Simulation summary

## Si4C3Ge (space group Amm2, No. 38), neutral Ge on the C site (Ge_C) (site 2 of 2), 32-atom cell
r2SCAN results
DOS within ~0.4 eV of E_F: 0.113 states/eV per atom

## PtTe (space group R-3m, No. 166)
r2SCAN results
DOS within ~0.4 eV of E_F: 0.425 states/eV per atom

## Li2Ga (space group Cmcm), neutral Ga-on-Li antisite (8-fold site), 36-atom cell
PBEsol results
DOS within ~0.4 eV of E_F: 0.227 states/eV per atom

## ZnSnAs2 (space group R3m), neutral Zn vacancy, 28-atom cell
r2SCAN results
DOS within ~0.4 eV of E_F: 0.204 states/eV per atom

## V2Zr (space group I41/amd, No. 141), under -1.2% of biaxial strain in the (001) plane
PBEsol results
DOS within ~0.4 eV of E_F: 1.780 states/eV per atom

## C15 YFe2 (space group Fd-3m), Lu substituting for Y, 1 in 8
PBE results
DOS within ~0.4 eV of E_F: 0.969 states/eV per atom
spin polarization near the Fermi level: -22.44 %
total spin moment per cell: 25.59 μB
maximum atom-resolved spin moment: 1.929 μB

## pyrite-type RhSe2, Sb-on-Se substitution (Sb_Se), 12.5% Sb
PBE results
DOS within ~0.4 eV of E_F: 0.575 states/eV per atom

## HfReSi (space group P31m), neutral Hf-on-Re antisite, 27-atom cell
PBEsol results
DOS within ~0.4 eV of E_F: 0.370 states/eV per atom

## V (space group Im-3m)
PBE results
DOS within ~0.4 eV of E_F: 1.636 states/eV per atom
free-carrier plasma energy averaged over all directions: 8.412 eV
(ρλ)_avg over directions: 3.370 10⁻¹⁶ Ω m²
experimental value: plasma energy = 4.92 eV (from infrared Drude fit, optical)

## WVSe2Te2 (space group P-6m2)
optB88-vdW results
DOS within ~0.4 eV of E_F: 0.316 states/eV per atom
spin polarization near the Fermi level: -26.14 %
maximum atom-resolved spin moment: 0.936 μB

## P-AlTi3C, Pb-on-Al substitution (Pb_Al), 25% Pb
PBEsol results
DOS within ~0.4 eV of E_F: 0.766 states/eV per atom

## CdI2-type PdTe2, Mo-on-Pd substitution (Mo_Pd), under -1% of biaxial strain in the (0001) plane, 25% Mo
RPBE results
DOS within ~0.4 eV of E_F: 0.591 states/eV per atom

## A7 P (space group R-3m)
rev-vdW-DF2 results
DOS within ~0.4 eV of E_F: 0.195 states/eV per atom
Voigt-Reuss-Hill Poisson ratio ν_VRH: 0.167
experimental value: P (white, I-43m): Poisson's ratio = 0.335

## Ga8LiNa (space group C2/m, No. 12), neutral native Li interstitial (Li_i), 30-atom cell
r2SCAN results
DOS within ~0.4 eV of E_F: 0.181 states/eV per atom

## TaPbS2 (space group P63/mmc), neutral S vacancy, 32-atom cell
PBE results
remark: doubtful
DOS within ~0.4 eV of E_F: 0.342 states/eV per atom

## ZrTiN2 (space group R-3m)
LDA (VWN) results
DOS within ~0.4 eV of E_F: 0.364 states/eV per atom

## Ga2Y (space group P6/mmm, No. 191), Al-on-Ga substitution (Al_Ga), 1 in 16
vdW-DF-cx results
DOS within ~0.4 eV of E_F: 0.473 states/eV per atom

## BaSrPt2As2 (space group P-3m1), Lu substituting for Ba, 1 in 4
PBE results
DOS within ~0.4 eV of E_F: 0.446 states/eV per atom

## AlGa2Li2Ge (space group P1, No. 1), Pb-on-Ga substitution (Pb_Ga) (site 3 of 4), 1 in 8
PBE results
DOS within ~0.4 eV of E_F: 0.219 states/eV per atom

## MoW5 (space group Cmmm, No. 65), Ta-on-W substitution (Ta_W) (site 2 of 3), 20% Ta
PBE results
DOS within ~0.4 eV of E_F: 0.463 states/eV per atom

## ZrHf4C5 (space group C2/m, No. 12), neutral Hf vacancy (V_Hf) (site 2 of 2), 30-atom cell
r2SCAN results
DOS within ~0.4 eV of E_F: 0.279 states/eV per atom

## CaAl2Si2 (space group P-3m1), neutral Ca vacancy, under +1% of biaxial strain in the (0001) plane, 30-atom cell
PBEsol results
DOS within ~0.4 eV of E_F: 0.253 states/eV per atom

## Co3Ti3Si2Ge (space group P-6, No. 174)
PBE results
DOS within ~0.4 eV of E_F: 0.740 states/eV per atom

## BaPt5 (space group P6/mmm), La substituting for Ba, under -1.5% of biaxial strain in the (0001) plane, 16.7% La
PBE results
DOS within ~0.4 eV of E_F: 0.722 states/eV per atom